Simulation summary

fluorinated bixbyite In2O3(111), with 3.4 bridging F per nm², after replacing 3.4 O per nm² by 2 F each (1.78 nm² cell) was studied in r2SCAN+rVV10 (remark: a rebuilt layer, which a real surface needn't reach; from a provisional projection), where its mean ICOHP per F–In bond, added F with 3 In neighbours equals -2.41 eV and its ⟨ICOBI⟩(F–In), added F, CN_In = 3 equals 0.24.